First-principles data

Calculations on Mn5Mo2 in I4/mmm with r2SCAN (remark: doubtful) yield a near-Fermi-level density of states (DOS, window half-width ≈ 0.2 eV) of 0.998 states/eV per atom, a spin polarisation near the Fermi level of -23.88 % and a maximum local spin moment of 3.832 Bohr magnetons.

Calculations on PbTi3O7 in P21/m (+3% uniaxial strain along [010]) with B1WC yield a calculated minimum direct band gap of 3.602 eV.

Calculations on InGa3N4 in R3m with PET-OMat-S+D3(BJ) (machine-learned potential) yield an atomic volume of 12.5 Å³ per atom.

Calculations on Ca2TaTiO6 in R3 with r2SCAN yield a near-Fermi-level density of states (DOS, window half-width ≈ 0.2 eV) of 0.262 states/eV per atom.

With optPBE-vdW, we obtain for Hf8NiCo3 in P4/mmm, tetragonal a near-Fermi-level density of states (DOS, window half-width ≈ 0.4 eV) of 1.019 states/eV per atom, a spin polarisation near the Fermi level of -7.30 % and a maximum local spin moment of 0.710 Bohr magnetons.

With PBEsol, we obtain for Li2ThBi2 in P-3m1, trigonal a c13 of 24.63 GPa, a c33 of 62.08 GPa, a c44 of 18.67 GPa, a Poisson's ratio νH in the Hill approximation of 0.266, a polycrystalline longitudinal elastic wave velocity vl of 2.927 km s⁻¹ and a polycrystalline shear wave velocity of 1.653 km s⁻¹.

Calculations on C8H6N2O2Te4 in P-1, triclinic (-1.5% biaxial strain in the (010) plane) with rVV10 yield a near-Fermi-level density of states (DOS, window half-width ≈ 0.4 eV) of 0.100 states/eV per atom, an E_strained − E_unstrained of 0.876 meV/atom and a ⟨σ∥⟩ (tension positive) of -0.659 GPa.

Calculations on Ag3Pd2Sn in C2, monoclinic (at 5 GPa) with HSE06 yield a calculated bandgap of 0.00 eV.

With r2SCAN, we obtain for Ga5Al2P4Sb3 in R3m (-2.4% biaxial strain in the (10-10) plane) a strain perpendicular to the (10-10) plane of 1.587 %.

Calculations on SnGe2 in C222_1, orthorhombic with HSE06 yield a calculated minimum direct band gap of 0.608 eV.

With PET-OMAD-S (machine-learned potential), we obtain for NbAl3 in Pm-3m, cubic an atomic volume of 15.5 Å³ per atom.

Calculations on ScPd2Co in P4/mmm, tetragonal with MACE-MPA-0 (machine-learned potential) (remark: without LO-TO splitting) yield a maximum zone-center phonon frequency (no LO-TO splitting) of 228 cm⁻¹.

With r²SCAN+D3(BJ), we obtain for SbS2 in C2/m, monoclinic a calculated minimum direct band gap of 1.268 eV.

Calculations on PbMgS2 in P3m1, trigonal with AM05 yield a mh* (harmonic average over directions) of 0.650 m0.

Calculations on KAgO2 in Pmmm (-3% biaxial strain in the (001) plane, other dimensions held) with r2SCAN yield an average electron effective mass of 0.73 m0.

Calculations on Cu2Al5 in I4/mmm, tetragonal (-2.25% biaxial strain in the (100) plane, other dimensions held) with SevenNet-0 (machine-learned potential) yield an E_strained − E_unstrained of 9.021 meV/atom and a ⟨σ∥⟩ (tension positive) of -4.590 GPa.